DFT (r2SCAN) gives Cr3Ge in Pm-3n (-2% biaxial strain in the (001) plane) (remark: without LO-TO splitting) a highest phonon wavenumber at q = 0 (without LO–TO splitting) of 359 cm^-1. PET-MAD-S 1.6+D3(BJ) (machine-learned potential) gives HfZrS2Se2 in Cm (+3% uniaxial strain along [010], other dimensions held) (remark: without LO-TO splitting) a highest phonon wavenumber at q = 0 (without LO–TO splitting) of 295 cm^-1. DFT-PBEsol gives Ta4Zr2C3 in P3m1 (remark: without LO-TO splitting) a highest phonon wavenumber at q = 0 (without LO–TO splitting) of 640 cm^-1. PET-OMAD-S (machine-learned potential) gives Pd₂Pt₄Mg₂B in #139 (remark: without LO-TO splitting) a highest phonon wavenumber at q = 0 (without LO–TO splitting) of 668 cm^-1. DFT (r2SCAN) gives Cu₂CaGeS₄ in #23 (remark: without LO-TO splitting) a highest phonon wavenumber at q = 0 (without LO–TO splitting) of 393 cm^-1. DFT-PBEsol gives ordered PbSe₀.₂₅Te₀.₇₅ in #65 (remark: without LO-TO splitting) a highest phonon wavenumber at q = 0 (without LO–TO splitting) of 114 cm^-1. PET-OMat-S+D3(BJ) (machine-learned potential) predicts that SrSiN₂ in #122 (remark: without LO-TO splitting) has a highest phonon wavenumber at q = 0 (without LO–TO splitting) of 921 cm^-1. DFT-PBEsol predicts that platinum diarsenide in #205 (remark: without LO-TO splitting) has a highest phonon wavenumber at q = 0 (without LO–TO splitting) of 280 cm^-1. DFT (LDA) predicts that Sr₂Se₃ in #109 (remark: without LO-TO splitting) has a highest phonon wavenumber at q = 0 (without LO–TO splitting) of 212 cm^-1. DFT-PBEsol gives Cu₈NbTaTi₂ in #12 (+2% biaxial strain in (010), no Poisson relaxation) (remark: without LO-TO splitting) a highest phonon wavenumber at q = 0 (without LO–TO splitting) of 300 cm^-1. PET-MAD-S 1.6 (machine-learned potential) gives ScLi₃As₂ in #164 (remark: without LO-TO splitting) a highest phonon wavenumber at q = 0 (without LO–TO splitting) of 472 cm^-1. DFT-PBEsol predicts that NbCuNa₂S₄ in #121 (remark: without LO-TO splitting) has a highest phonon wavenumber at q = 0 (without LO–TO splitting) of 412 cm^-1.